## bare (111)-oriented aluminum surface, C atom (bonded to 3 H and N; one of 4 alike) of intact adsorbed Hf(NEtMe)4, adsorbed at an areal density of 0.69/nm²
PBEsol ΔSCF on r2SCAN+rVV10 geometries results
remark: not checked against measurements
core-level C 1s binding-energy shift (relative to C bonded to 3 H and N in gaseous Hf(NEtMe)4, a mean over 4 such atoms, after adding the adsorbate-free surface's work function): -0.93 eV